formula & symmetry & system & method & calculated energy band gap [eV] & lab value \\
\hline
beta-Ge3N4 & P6_3/m & -3% biaxial strain parallel to (10-10), zero out-of-plane strain & DFT (PBEsol) & 2.64 & - \\
CoCu2In2 & P3m1 & at 16 GPa & HISS & 0.00 & - \\
MgSc4Sn4Zn3 & Imm2 & - & r2SCAN meta-GGA & 0.00 & - \\
MoNb4Ta & Cmmm & +2% strain applied along the [100] axis & DFT (PBEsol) & 0.00 & - \\
GaIn2O6Sc & P-6m2 & - & HSE06 hybrid DFT & 3.54 & - \\
NbRu3 & Pmm2 & - & DFT (PBEsol) & 0.00 & NbRu3 (phase not stated): band gap 0 eV (a metal, no gap) \\
Hg4SSe4Zn & R3m & - & PBE0 & 0.71 & - \\
Ag2AuTlTiSe4 & P-42m & on the lattice of Ag2AuTlTiS4 & TPSS & 1.15 & - \\